When a neutral zinc vacancy (site 4 of 5) in MgS4Te2Zn5 (P3m1, no. 156) (36-atom cell) is calculated with PBEsol, the mean radial displacement of the defect's first coordination shell (positive outward) is -0.249 angstrom and the largest displacement of a host atom is 0.295 angstrom.
When a neutral sulfur vacancy in MoS2Se2Ta (P-6m2, no. 187) (24-atom cell) is calculated with PBE+D3(BJ), the mean radial displacement of the defect's first coordination shell (positive outward) is 0.162 angstrom and the largest displacement of a host atom is 0.379 angstrom.
When a neutral tungsten vacancy in MoSeTe3W (P3m1, no. 156) (24-atom cell) is calculated with rev-vdW-DF2, the mean radial displacement of the defect's first coordination shell (positive outward) is -0.098 angstrom and the largest displacement of a host atom is 0.148 angstrom.
We ran PBEsol on a neutral Si vacancy in Ge7Si (R3) (32-atom cell) and found that its mean radial displacement of the defect's first coordination shell (positive outward) is -0.384 angstrom and its largest displacement of a host atom is 1.129 angstrom.
We ran PBEsol on a neutral arsenic vacancy (site 1 of 2) in As2B3Sb (P3m1, no. 156) (24-atom cell) and found that its mean radial displacement of the defect's first coordination shell (positive outward) is 0.725 angstrom and its largest displacement of a host atom is 0.917 angstrom.
We ran r²SCAN+rVV10 on a neutral tellurium vacancy (site 2 of 4) in MoSe4Te4W3 (Pm, no. 6) (24-atom cell) and found that its mean radial displacement of the defect's first coordination shell (positive outward) is -0.064 angstrom and its largest displacement of a host atom is 0.100 angstrom.
We ran PBEsol on a neutral silicon vacancy in C5Si4Sn (I-4, no. 82) (30-atom cell) and found that its mean radial displacement of the defect's first coordination shell (positive outward) is 0.213 angstrom and its largest displacement of a host atom is 0.233 angstrom.
We ran PBEsol on a neutral oxygen vacancy in CdO (F-43m, no. 216) (32-atom cell) and found that its mean radial displacement of the defect's first coordination shell (positive outward) is -0.255 angstrom and its largest displacement of a host atom is 0.255 angstrom.
We ran PBEsol on a neutral O vacancy (site 2 of 4) in HfSi3O8 (C2) (24-atom cell) and found that its mean radial displacement of the defect's first coordination shell (positive outward) is -0.347 angstrom and its largest displacement of a host atom is 0.590 angstrom.
When a neutral zinc vacancy in MgO2Zn (P3m1, no. 156) (36-atom cell) is calculated with PBE, the mean radial displacement of the defect's first coordination shell (positive outward) is 0.238 angstrom and the largest displacement of a host atom is 0.285 angstrom.
We ran PBE+D3(BJ) on a neutral sulfur vacancy (site 1 of 4) in Mo2NbS8W (Pmm2, no. 25) (24-atom cell) and found that its mean radial displacement of the defect's first coordination shell (positive outward) is -0.019 angstrom and its largest displacement of a host atom is 0.045 angstrom.
We ran rVV10 on a neutral tungsten antisite on the molybdenum site (site 2 of 2) in Mo3Te8W (Imm2, no. 44) (24-atom cell) and found that its mean radial displacement of the defect's first coordination shell (positive outward) is 0.002 angstrom and its largest displacement of a host atom is 0.007 angstrom.